DFT results

Chevrel-phase Mo$_6$NdS$_8$
functional: r2SCAN
G: 49 GPa
Young modulus: 124 GPa